| Compound | Space group | System | Functional | Remark | Result |
|---|---|---|---|---|---|
| Ti13Nb3 intermetallic | Amm2 | Mo dopant on a Ti site (site 1 of 7), 1 in 26 | HSE06 | - | substitution energy -0.16 eV |
| CrMo2CN2 | P-6m2 | (11-20) surface, 8.5 Å film | r2SCAN+rVV10 | - | average DOS within approximately ±0.2 eV of the Fermi level 0.459 states/eV per atom |
| Sr2In3 intermetallic | C2/m | Hg dopant on an In site (9-fold site), 1 in 18 | PBEsol | - | average DOS within approximately ±0.4 eV of the Fermi level 0.759 states/eV per atom |
| Ca2YGa6 intermetallic | P6/mmm | - | HSE06 | doubtful: it includes the strain energy of another functional's geometry | formation energy from the elements -0.55 eV atom⁻¹ |